V_N near the Si₃N₄/Al₀.₂₅Ga₀.₇₅N interface on the polar faces of Al₀.₂₅Ga₀.₇₅N, a-Si₃N₄/Al₀.₂₅Ga₀.₇₅N(0001̄) N-face, interface 2, 1.8 Å into the a-Si₃N₄, site bonded to 3 Si / HSE06 (remark: one site in one model; shallow levels aren't counted) / thermodynamically stable charge state for EF at the Al₀.₂₅Ga₀.₇₅N valence band maximum 3 e / q (EF at Al₀.₂₅Ga₀.₇₅N CBM) -1 e
near-interface O vacancy in Al₂O₃/Al₀.₂₅Ga₀.₇₅N(0001), a-Al₂O₃/Al₀.₂₅Ga₀.₇₅N(0001̄) N-face, interface 2, 1.7 Å into the a-Al₂O₃, site bonded to 3 Al / HISS (remark: one site in one model; shallow levels aren't counted; the defect moves or rebonds away from this site; a lower structure may be missing) / thermodynamically stable charge state for EF at the Al₀.₂₅Ga₀.₇₅N valence band maximum 2 e / q (EF at Al₀.₂₅Ga₀.₇₅N CBM) 0.00 e